Simulation summary

| Crystal | Symmetry | Case | Functional | Result |
|---|---|---|---|---|
| PbTa<sub>2</sub>O<sub>6</sub> | P4/mmm | - | HSE06 | density 8.901 g/cm³; mean distance to the nearest neighbour 2.051 Å; lattice constant a 3.939 Å; lattice constant c 7.995 Å; mean distance from the Pb site to its 12 nearest neighbours 2.757 Å |
| InNiF<sub>6</sub> | R-3 | +3% uniaxial strain along [0001], other dimensions held | PBEsol+DMFT | largest lasting moment of a d shell in the paramagnet 2.816 μB; largest instantaneous moment of a d shell 2.845 μB |